Calculated properties

## CsMnBr3 (cesium manganese tribromide) [P6_3/mmc]
r²SCAN0 results
bulk modulus K: 15 GPa